Computed values

PBE predicts that monoclinic tungsten trioxide (space group P2<sub>1</sub>/c, monoclinic) (ε = +2% along [100], all other strain components zero) has a mean distance to the nearest neighbour of 1.822 Å, a shortest distance from O to its first shell of neighbours of 1.791 Å and a longest distance from O to its first shell of neighbours of 1.915 Å.
PBEsol gives tetragonal hafnium oxide (+2% biaxial strain parallel to (110), zero out-of-plane strain) a mean distance to the nearest neighbour of 2.059 Å, a shortest distance from Hf to its first shell of neighbours of 2.059 Å and a longest distance from Hf to its first shell of neighbours of 2.059 Å.
PBE gives IrZn (space group P63/mmc) (on the lattice of IrSn) a mean distance to the nearest neighbour of 2.719 Å and a mean distance from the Zn site to its 6 nearest neighbours of 2.719 Å.
PBE predicts that a sheet of ZrTiP2Br2 has a mean distance to the nearest neighbour of 2.520 Å, a height between the outermost atoms of 3.429 Å, a lattice constant a of 3.600 Å, a lattice constant b of 6.334 Å and a mean distance from the P site to its 3 nearest neighbours of 2.519 Å.
PBEsol gives TiSiO4 (space group P2) (+3% shear strain between [100] and [001]) a mean distance to the nearest neighbour of 1.676 Å, a shortest distance from O to its first shell of neighbours of 1.625 Å and a longest distance from O to its first shell of neighbours of 1.818 Å.
r2SCAN predicts that melilite-type strontium magnesium disilicate (fixed Sr<sub>2</sub>MgGe<sub>2</sub>O<sub>7</sub> cell) has a mean distance to the nearest neighbour of 1.829 Å and a mean distance from the Si site to its 4 nearest neighbours of 1.646 Å.
PBEsol gives W<sub>2</sub>Ni (space group I4/mmm, tetragonal) (fixed W<sub>2</sub>Mo cell) a mean distance to the nearest neighbour of 2.711 Å and a mean distance from the Ni site to its 8 nearest neighbours of 2.743 Å.
LDA predicts that In<sub>3</sub>AlPAs<sub>3</sub> (space group R3m, rhombohedral) (+1.5% biaxial strain parallel to (0001), zero out-of-plane strain) has a mean distance to the nearest neighbour of 2.537 Å, a shortest distance from P to its first shell of neighbours of 2.538 Å and a longest distance from P to its first shell of neighbours of 2.569 Å.
PBEsol gives Re<sub>2</sub>N<sub>3</sub>F<sub>3</sub> (space group C2, monoclinic) (ε = +1.5% along [001], all other strain components zero) a mean distance to the nearest neighbour of 1.859 Å, a shortest distance from F to its first shell of neighbours of 1.985 Å and a longest distance from F to its first shell of neighbours of 2.074 Å.
PBE predicts that a nanosheet of Hf<sub>3</sub>S<sub>5</sub>Te (ε<sub>biax</sub> = +3% in plane) has a mean distance to the nearest neighbour of 2.616 Å, a height between the outermost atoms of 3.223 Å, a shortest distance from S to its first shell of neighbours of 2.575 Å and a longest distance from S to its first shell of neighbours of 2.583 Å.
PBEsol predicts that Pt<sub>2</sub>TiCu<sub>9</sub> (space group P4/mmm, tetragonal) (fixed Pt<sub>2</sub>NiCu<sub>9</sub> cell) has a mean distance to the nearest neighbour of 2.558 Å and a mean distance from the Ti site to its 12 nearest neighbours of 2.562 Å.
LDA gives orthorhombic magnesium silicon nitride (sheared by +6.75% between the [010] and [001] axes) a mean distance to the nearest neighbour of 1.813 Å, a shortest distance from N to its first shell of neighbours of 1.713 Å and a longest distance from N to its first shell of neighbours of 1.762 Å.
r2SCAN predicts that PbHg<sub>2</sub>Zn<sub>2</sub>S<sub>5</sub> (space group Imm2, orthorhombic) (fixed CdHg<sub>2</sub>Zn<sub>2</sub>S<sub>5</sub> cell) has a mean distance to the nearest neighbour of 2.397 Å and a mean distance from the Pb site to its 4 nearest neighbours of 2.756 Å.
PBEsol gives a nanosheet of CoCrS<sub>2</sub>Br<sub>2</sub> (ε<sub>biax</sub> = +0.8% in plane) a mean distance to the nearest neighbour of 2.327 Å, a height between the outermost atoms of 5.452 Å, a shortest distance from Co to its first shell of neighbours of 2.228 Å and a longest distance from Co to its first shell of neighbours of 2.381 Å.
r2SCAN gives ordered Ge<sub>0.125</sub>Sn<sub>0.875</sub> (space group P-43m, cubic) (ε = +1.6% along [110], all other strain components zero) a mean distance to the nearest neighbour of 2.763 Å, a shortest distance from Ge to its first shell of neighbours of 2.713 Å and a longest distance from Ge to its first shell of neighbours of 2.725 Å.
PBEsol predicts that tungsten digermanide (space group I4/mmm, tetragonal) (fixed WSi<sub>2</sub> cell) has a mean distance to the nearest neighbour of 2.590 Å and a mean distance from the Ge site to its 10 nearest neighbours of 2.616 Å.
PBE gives sodium lutetium sulfide (space group R-3m, rhombohedral) (sheared by +2.4% between the [1-100] and [11-20] axes) a mean distance to the nearest neighbour of 2.739 Å, a shortest distance from S to its first shell of neighbours of 2.688 Å and a longest distance from S to its first shell of neighbours of 2.939 Å.
PBEsol predicts that Ba<sub>3</sub>ZrOsO<sub>7</sub> (space group I4mm, tetragonal) (fixed Sr<sub>3</sub>ZrOsO<sub>7</sub> cell) has a mean distance to the nearest neighbour of 2.141 Å and a mean distance from the Ba site to its first shell of neighbours of 2.768 Å.
r2SCAN gives In<sub>4</sub>Ga<sub>2</sub>P<sub>3</sub>As<sub>3</sub> (space group Cm, monoclinic) (sheared by +1.8% between the [001] and [010] axes) a mean distance to the nearest neighbour of 2.477 Å, a shortest distance from Ga to its first shell of neighbours of 2.376 Å and a longest distance from Ga to its first shell of neighbours of 2.483 Å.
rVV10 gives SiSCl<sub>2</sub> (space group C2/m, monoclinic) (fixed SiSBr<sub>2</sub> cell) a mean distance to the nearest neighbour of 2.152 Å and a mean distance from the Cl site to its first shell of neighbours of 2.282 Å.
PBEsol predicts that In<sub>2</sub>GaAlO<sub>6</sub> (space group Cm, monoclinic) (+2% biaxial strain parallel to (001), zero out-of-plane strain) has a mean distance to the nearest neighbour of 1.959 Å, a shortest distance from In to its first shell of neighbours of 2.019 Å and a longest distance from In to its first shell of neighbours of 2.312 Å.
PBE gives Cs<sub>2</sub>ScTa<sub>2</sub>O<sub>8</sub> (space group P4/mmm, tetragonal) (fixed Cs<sub>2</sub>LaTa<sub>2</sub>O<sub>8</sub> cell) a mean distance to the nearest neighbour of 2.308 Å and a mean distance from the Sc site to its 12 nearest neighbours of 2.635 Å.
LDA predicts that a nanosheet of SnSeTe (fixed MoSeTe cell) has a mean distance to the nearest neighbour of 2.937 Å, a height between the outermost atoms of 4.971 Å and a mean distance from the Sn site to its 6 nearest neighbours of 3.043 Å.
PBE predicts that MoPtSi (space group F-43m, cubic) (fixed MoNiSi cell) has a mean distance to the nearest neighbour of 2.426 Å and a mean distance from the Pt site to its 8 nearest neighbours of 2.426 Å.
PBEsol gives Au3CuSn4 (space group P-3m1) (+2.4% uniaxial strain along [1-100], other dimensions held) a mean distance to the nearest neighbour of 2.733 Å, a shortest distance from Cu to its first shell of neighbours of 2.589 Å and a longest distance from Cu to its first shell of neighbours of 2.782 Å.
rev-vdW-DF2 gives GeBi<sub>2</sub>Sb<sub>2</sub>Se<sub>7</sub> (space group P3m1, trigonal) (sheared by +4.5% between the [1-100] and [0001] axes) a mean distance to the nearest neighbour of 2.834 Å, a shortest distance from Sb to its first shell of neighbours of 2.798 Å and a longest distance from Sb to its first shell of neighbours of 3.026 Å.
PBE gives GaBNP (space group Pm, monoclinic) (fixed AlBNP cell) a mean distance to the nearest neighbour of 1.772 Å and a mean distance from the Ga site to its first shell of neighbours of 2.040 Å.
PBEsol predicts that Tl3SbS3 (space group R3m) (+4.5% shear strain between [0001] and [1-100]) has a mean distance to the nearest neighbour of 2.679 Å, a shortest distance from S to its first shell of neighbours of 2.455 Å and a longest distance from S to its first shell of neighbours of 2.457 Å.
PBE+D3(BJ) predicts that CdGeI4 (space group Pm) (-2.25% uniaxial strain along [010], other dimensions held) has a mean distance to the nearest neighbour of 2.985 Å, a shortest distance from I to its first shell of neighbours of 2.983 Å and a longest distance from I to its first shell of neighbours of 3.016 Å.
PBEsol predicts that ordered AlP<sub>0.6</sub>As<sub>0.4</sub> (space group R3m, rhombohedral) (+4.5% biaxial strain parallel to (0001), zero out-of-plane strain) has a mean distance to the nearest neighbour of 2.436 Å, a shortest distance from P to its first shell of neighbours of 2.402 Å and a longest distance from P to its first shell of neighbours of 2.479 Å.
PBE+D3(BJ) predicts that InBiSe (space group P3m1) (+1.6% biaxial strain in the (0001) plane, other dimensions held) has a mean distance to the nearest neighbour of 2.987 Å, a shortest distance from In to its first shell of neighbours of 2.823 Å and a longest distance from In to its first shell of neighbours of 3.225 Å.
PBEsol gives Ca<sub>2</sub>PdO<sub>2</sub>Cl<sub>2</sub> (space group I4/mmm, tetragonal) (fixed Ca<sub>2</sub>CuO<sub>2</sub>Cl<sub>2</sub> cell) a mean distance to the nearest neighbour of 2.353 Å and a mean distance from the Pd site to its 4 nearest neighbours of 1.915 Å.